Formula & System & Method & Remark & Co-Si bond length (min) [Å] & Length of the longest cobalt–silicon bond [Å] & Bond length between surface Co and adsorbate I [Å] & Bond length between surface Co and adsorbate Ti [Å] \\
\hline
bare CoSi2(111), ending in a Si-Co-Si trilayer & surface Co atom (bonded to 7 Si, and to I and Ti of the adsorbate; 0.4 Å below the adsorbate-free surface's top heavy atom; one of 2 alike) beside reacted TiI4 (split into I3Ti (on Co and Si) and I (on Co and Si)), coverage 0.91 per nm² & r2SCAN+rVV10 & other products may be lower & 2.26 & 2.49 & 2.66 & 2.83 \\